Simulation summary

At the DFT-r2SCAN level, AlCu₂Co₂ in No. 166 shows an energy of formation of 0.1 eV/atom.
At the PET-MAD-S 1.6 (machine-learned potential) level, SrGeF₆ in No. 225 shows an energy of formation of -3.3 eV/atom.
According to DFT-r2SCAN, In₃AlCd₂O₈ in No. 166 has an energy of formation of -1.9 eV/atom.
At the DFT-HSE06 level, CoLaC₂ in No. 38 (remark: doubtful: it includes the strain energy of another functional's geometry) shows an energy of formation of -0.2 eV/atom.
According to PET-OMAD-S (machine-learned potential), Nb4InC2Se in P-6m2 has an energy of formation of -0.6 eV/atom.
At the DFT-r2SCAN level, AlIrLa in No. 62 shows an energy of formation of -0.9 eV/atom.
At the MACE-MPA-0 (machine-learned potential) level, Sr₆SiGeN₆ in No. 146 shows an energy of formation of -0.8 eV/atom.
According to MACE-MPA-0 (machine-learned potential), ordered Ta₀.₈Nb₀.₂Mo in No. 123 has an energy of formation of -0.2 eV/atom.
According to DFT-r2SCAN, CaSiO₃-walstromite has an energy of formation of -3.3 eV/atom. As measured, CaSiO3 (P-1) has a formation enthalpy of -1630 kJ/mol, or -3.379 eV/atom (wollastonite, 298 K, derived from reaction equilibria, phase equilibrium experiments).
According to TM, Ag₂CoSc₃ in No. 65 (remark: doubtful: it includes the strain energy of another functional's geometry) has an energy of formation of -0.2 eV/atom.
According to PET-OMAD-S (machine-learned potential), Ta₆NbHfC₄ in No. 8 has an energy of formation of -0.6 eV/atom.
According to DFT-HSE06, HgCd₂MgSe₄ in No. 121 has an energy of formation of -0.8 eV/atom.
At the PET-MAD-S 1.6 (machine-learned potential) level, Zn₄PdPt in No. 12 shows an energy of formation of -0.5 eV/atom.
According to PET-OMat-S (machine-learned potential), NiPdPt₂Fe₂Mn₄ in No. 107 has an energy of formation of -0.1 eV/atom.
According to vdW-DF3-opt1, Mo₅Nb₂Ti in No. 139 (remark: doubtful: it includes the strain energy of another functional's geometry) has an energy of formation of -0.1 eV/atom.
According to optB88-vdW, CrTi₄Zr₂N₇ in No. 139 (remark: not the ground state; doubtful: it includes the strain energy of another functional's geometry) has an energy of formation of -1.7 eV/atom.
According to OFR2, Ti2Pt3Zn2 in R-3m (remark: doubtful: it includes the strain energy of another functional's geometry) has an energy of formation of -0.7 eV/atom.
At the DFT (LDA) level, Zn₂Mg₂SrO₅ in No. 12 (remark: doubtful: it includes the strain energy of another functional's geometry) shows an energy of formation of -2.5 eV/atom.
According to TM, CsPbInCl6 in P312 (remark: doubtful: it includes the strain energy of another functional's geometry) has an energy of formation of -1.5 eV/atom.
According to optB88-vdW, Tl₃Ti₅ in No. 65 (remark: doubtful: it includes the strain energy of another functional's geometry) has an energy of formation of 0.2 eV/atom.
According to PET-OMat-S (machine-learned potential), Ni₄Zr₃Ge₂Si₂ in No. 71 has an energy of formation of -0.8 eV/atom.
According to DFT-r2SCAN, AlPtCa in No. 189 has an energy of formation of -1.0 eV/atom.
At the vdW-DF3-opt1 level, Ca2RhPd3Ge4 in P-4m2 shows an energy of formation of -0.7 eV/atom.
At the DFT-HSE06 level, a 2D sheet of NiCO₅ in No. 1 (1L nanosheet) (remark: doubtful: it includes the strain energy of another functional's geometry) shows an energy of formation of -0.8 eV/atom.
At the MACE-MPA-0 (machine-learned potential) level, BaSbP₂ in No. 12 shows an energy of formation of -0.6 eV/atom.
At the DFT-PBEsol level, ordered ZnS₀.₂Te₀.₈ in No. 44 shows an energy of formation of -0.5 eV/atom.
At the DFT-PBEsol level, Sc2PdCuAl4 in Amm2 shows an energy of formation of -0.6 eV/atom.
At the SevenNet-0 (machine-learned potential) level, SrPtO3 in R-3 shows an energy of formation of -1.5 eV/atom.
At the DFT (LDA) level, Nb₃S₄ in No. 176 (remark: doubtful: it includes the strain energy of another functional's geometry) shows an energy of formation of -1.3 eV/atom.
According to DFT-HSE06, InCaAs in No. 129 (remark: doubtful: it includes the strain energy of another functional's geometry) has an energy of formation of -0.8 eV/atom.
According to DFT-PBEsol, TaHf₃SiC in No. 39 has an energy of formation of -0.5 eV/atom.
At the PET-MAD-S 1.6 (machine-learned potential) level, AgAu₃ in No. 139 shows an energy of formation of 0.0 eV/atom.